According to r²SCAN, interstitial Cl in Y5ZrN6 [C2/m] (remark: with one N atom pushed out of its site) has a partial atomic volume of a single added Cl atom of 21.2 Å3.
According to r²SCAN, chlorine at an interstitial site in InIr$_2$O$_6$ [P2$_1$/m] has a partial atomic volume of a single added Cl atom of 17.7 Å3 and a ΔM$_{tot}$ of the cell on adding one Cl atom of 0.57 μ_B.
According to r²SCAN, chlorine at an interstitial site in Ni$_3$Si$_2$ [Cmcm] has a partial atomic volume of a single added Cl atom of 21.5 Å3 and a ΔM$_{tot}$ of the cell on adding one Cl atom of 0.00 μ_B.
At the r²SCAN level, chlorine at an interstitial site in Sr$_2$Pt$_7$Ga$_{12}$ [P$\bar{6}$] shows a partial atomic volume of a single added Cl atom of 31.7 Å3 and a ΔM$_{tot}$ of the cell on adding one Cl atom of 0.00 μ_B.
At the r²SCAN level, chlorine at an interstitial site in Zr$_5$O$_2$N [C2/c] (remark: with one O atom pushed out of its site) shows a partial atomic volume of a single added Cl atom of 13.0 Å3.
According to r²SCAN, interstitial Cl in La3PbSn6 [Cmmm] (remark: with one Sn atom pushed out of its site) has a partial atomic volume of a single added Cl atom of 30.5 Å3.
At the r²SCAN level, chlorine at an interstitial site in Hf$_5$CN$_4$ [R$\bar{3}$m] (remark: with one N atom pushed out of its site) shows a partial atomic volume of a single added Cl atom of 24.1 Å3.
According to r²SCAN+U, chlorine at an interstitial site in Ca$_2$Nd$_2$FeNb$_3$O$_{14}$ [P2/c] (remark: 4f moments left out) has a partial atomic volume of a single added Cl atom of 22.0 Å3 and a ΔM$_{tot}$ of the cell on adding one Cl atom of 1 μ_B.
At the r²SCAN level, chlorine at an interstitial site in CaLu$_2$O$_4$ [Pnma] (remark: with one O atom pushed out of its site) shows a partial atomic volume of a single added Cl atom of 23.8 Å3.